We ran transition-state theory on optB88-vdW//r²SCAN+rVV10 (no better than guessing on published processes) on the initial uptake of MoOF4 after the inhibitor aniline (100 Pa; a full layer wherever it stays) on Mo(110) (clean) vs. a-SiO2 (4.1 OH nm⁻²) (at 10 Pa precursor) (remark: r2SCAN+rVV10 missed its lab check on sticking probabilities; first steps on ideal surfaces, not a film's selectivity; one patch of a glass that a learned potential made; the limits are for a further step that takes 1 s or no time; the slab has a lower form; this approach missed its lab check on selectivity) and found that its lower limit of log10 of the uptake-rate ratio Mo(110)/SiO2 at 250 °C is -3.6, its lower limit of log10 of the uptake-rate ratio Mo(110)/SiO2 at 400 °C is -5.9, its lower limit of log10 of the uptake-rate ratio Mo(110)/SiO2 at 550 °C is -5.0, its upper limit of log10(R_Mo(110)/R_SiO2) for uptake at 250 °C is 0.1, its upper limit of log10(R_Mo(110)/R_SiO2) for uptake at 400 °C is -0.8 and its upper limit of log10(R_Mo(110)/R_SiO2) for uptake at 550 °C is -0.6.